First-principles data

At the HSE06 ΔSCF on r2SCAN geometries level, the point defect P_Se in 2H-WSe2 (2H polytype, at the measured lattice, charge -1, atom: Se with 3 W at 2.52 Å, 3.3 Å from the defect) (remark: such values missed their lab check, which had only other elements) shows a ΔEB(Se 3d) relative to the perfect crystal of -0.45 eV.

At the LAK with a full core hole on r2SCAN geometries level, an O atom (neighbours Zn at 1.89 Å (which has 4 O), In at 2.06 Å (6 O), In at 2.11 Å (5 O)) in amorphous In-Ga-Zn oxide (In:Ga:Zn = 3:1:2) (defect-free, quenched sample 1, 1 eV broadening, energy scale calibrated to ZnO's measured peak) (remark: such values missed their lab check; a learned potential made the glass) shows an O K-edge absorption onset at a cross section of 0.25 Mb of 531.29 eV, an intensity-weighted mean energy of the O K-edge absorption (528–548 eV) of 538.52 eV, an oxygen K-edge absorption peak energy (1st of 2 peaks) of 533.9 eV and an absorption peak position E_peak at the O K edge (peak 2 of 2) of 537.3 eV.

At the HSE06 on r2SCAN geometries level, an O atom (bonded to 1 In, 1 Ga and 2 Zn; 3.79 Å from the defect) at interstitial H (charge +1; as a hydroxyl; nearest metals Ga at 2.5 Å, In at 2.5 Å, In at 2.6 Å, Ga at 2.7 Å and In at 2.8 Å) in non-crystalline In–Ga–Zn oxide with [In]:[Ga]:[Zn] = 4:2:3 (remark: such values missed their lab check; a learned potential made the glass) shows a ¹⁷O quadrupole coupling C_Q (eQV_zz/h) of 2.94 MHz.

According to r2SCAN-D4//ωB97X-D3(BJ), the reaction Ru(O)H2(g) + e⁻ → Ru(O)H⁻(g) + H(g) (remark: not checked against measurements; a ground state's spin is unsure) has an Eth (thermochemical, 0 K) of 1.48 eV.

According to DD-PBE0 on HSE06 geometries, the point defect V_Si in c-Si (charge -1, spin 1/2, about C2v symmetry, nucleus: Si with 4 Si at 2.36 to 2.37 Å, 6.12 Å from the atom with the most spin, mean of 2 alike) (remark: not the lowest state that a search found; the ground state is unsure) has a spin density integrated over the atom's Voronoi cell of 0.014 electrons.

At the r2SCAN+rVV10 level, a polar o-phase (Pca21) ZrO2 (010) film with 4 layers of metal ions and vacuum on both sides (unpassivated film, lattice optimized in the film plane, pre-relaxation areas, c is the polar axis) (remark: not checked against measurements) shows a surface energy σ (mean of both faces) of 2.04 J/m^2, a relative energy with the bulk monoclinic (P21/c) phase set to zero of 890.2 meV per cation, a total energy of the corresponding bulk phase relative to the bulk m-phase (P21/c) of 34.8 meV per cation and a magnitude of the vacuum-level offset between the two faces of 0.00 eV.

According to B2GP-PLYP-D3(BJ)//ωB97X-D3(BJ), the gas-phase reaction e + NiCl2(OH2) → NiCl(OH2) + Cl⁺ + 2e (remark: not checked against measurements; the double hybrid and the other functionals disagree) has an Eth (thermochemical, 0 K) of 15.73 eV.

According to transition-state theory on HSE06-D3(BJ)//r2SCAN+rVV10 with a ωB97M-V cluster correction, the etch step (*GeH)(*Si)2Si(OH) + H2O(g) → (*Si)2Si(OH)2 + *GeH2 (H2O breaking the Si-Ge dimer bond) on (100)-oriented Si0.5Ge0.5 with a 2×1 surface whose dimer atoms each carry one H (scission of the 2.47 Å bond at the Si center initially coordinated by one O (1.66 Å), two Si (2.35, 2.36 Å) and one Ge (2.47 Å), 1.22 nm² cell) (remark: r2SCAN+rVV10 missed its lab check on barriers; one random arrangement of the alloy) has a base-10 logarithm of the reaction rate in s⁻¹ per unoccupied site, starting from the gaseous reactant at 1 Torr and 25 °C of -11.5, a base-10 logarithm of the reaction rate in s⁻¹ per unoccupied site, starting from the gaseous reactant at 1 Torr and 250 °C of -5.7, a base-10 logarithm of the reaction rate in s⁻¹ per unoccupied site, starting from the gaseous reactant at 1 Torr and 600 °C of -2.5, a log base 10 of the per-second reaction rate constant of the adsorbed species at 25 °C of -7.6, a log base 10 of the per-second reaction rate constant of the adsorbed species at 250 °C of 0.6 and a log base 10 of the per-second reaction rate constant of the adsorbed species at 600 °C of 4.9.

According to DFT-PBEsol, 6.25 cat% Y-doped polar orthorhombic HfO2 (Pca21) with charge-compensating vacancies on 1.56% of the oxygen sites and dopants sequentially filling neighboring cation layers perpendicular to the c axis (Hf30Y2O63 periodic cell, no epitaxial constraint, relaxed lattice) has a direction-averaged clamped-strain static permittivity of 22.5, a static dielectric constant for E ∥ a (long axis), clamped cell of 20.1, an εb at fixed strain (static) of 24.1 and an εcc(0) at fixed strain, c being the polar axis of 23.3.

According to DFT-r2SCAN, ThCr2Si2-type BaRu2As2 (r²SCAN geometry) has a ρ₀λ product along a (constant mean free path approximation) of 23.4 ×10⁻¹⁶ Ω m², a (ρ₀λ)_c, constant mean free path of 38.9 ×10⁻¹⁶ Ω m² and a resistivity times electron mean free path (same λ for all states, from the directional mean of the conductivity) of 26.9 ×10⁻¹⁶ Ω m².

At the RPBE on r2SCAN+rVV10 geometries level, one Sn atom on free-standing monolayer h-BN with a four-atom hole (one N and its three neighbours) whose 6 rim atoms each carry one H (remark: the same calculation in r2SCAN+rVV10 missed its lab check) shows a binding energy at the global-minimum site with respect to the free atom, positive if bound of 0.22 eV, an ETS − E_free atom for penetration through the sheet of 1.81 eV, a lowest-energy-site energy with respect to an adatom on the pristine monolayer of -0.17 eV and an energy of the penetration transition state referenced to the adatom on the pristine sheet of 1.85 eV.

At the DD-PBE0 on HSE06 geometries level, a nearest-neighbor N_O–H_i pair in anatase TiO2 (charge +1, spin 1/2, about Cs symmetry, nucleus: O with 3 Ti at 1.93 to 1.98 Å, 3.09 Å from the atom with the most spin) (remark: this charge is never the stable one) shows an isotropic ¹⁷O hyperfine constant A_iso of -1.49 MHz, an anisotropic ¹⁷O hyperfine coupling constant b (A∥ = a + 2b) of -1.50 MHz, a CQ(¹⁷O) of 0.98 MHz and a spin density integrated over the atom's Voronoi cell of 0.007 electrons.